{"formula": "Mg4HgS5", "sg": "Cmc21", "xc": "r2SCAN", "ρ [g/cc]": 3.26, "formation energy with respect to competing phases [meV atom⁻¹]": 28, "cohesion energy [eV atom⁻¹]": 3.57}